Formula; Symmetry; Case; Theory; Remark; Result
Sc₃CoGa₅; P6̄2m; isolated Si impurity; DFT-r2SCAN; it replaces Ga; "solution energy at the solubility limit -0.02 eV; solute misfit volume -2.3 Å³ per solute atom"
defect chalcopyrite HgAl₂Se₄; I4̄; Li_Hg; r2SCAN with HSE06 band edges; further charges may be stable; "number of unpaired electrons in the 0 charge state 1; number of unpaired electrons in the -1 charge state 0.00"